Formula  Case  Method  Remark  Result
1 ML pseudomorphic Mo/Ta(110)  -  DFT (PBEsol)  the added element's arrangement is assumed  work function 4.52 eV
pair of neutral Ga and Ir atoms in vacuum  vs. Ecm, classical scattering on the repulsive part of V(r), lowest state found  scalar-relativistic MP2  not checked against measurements  momentum-transfer cross section (at 100 eV) 4.52 Å²